Calculated properties

* HfMoCN (P3m1), +3% biaxial strain in the (0001) plane: WC calculated band gap 0.00 eV
* LiKBr₂ (P4/mmm): HSE06@PBE calculated band gap 3.96 eV
* La₂TaNbO₈ (C2): GGA-PBEsol calculated band gap 3.73 eV
* ScSbO₃ (R3̄): GGA-PBEsol calculated band gap 2.42 eV
* AgLaO₂ (R3̄m): GGA-PBE calculated band gap 3.05 eV
* SnTe2 (P63mc): PBE+D3(BJ) calculated band gap 0.00 eV
* CdAl2O4 (Cmcm): r²SCAN calculated band gap 3.43 eV
* Hf₃VS₈ (P3̄m1), (0001) biaxial strain, ε = -2%: LDA+U calculated band gap 0.00 eV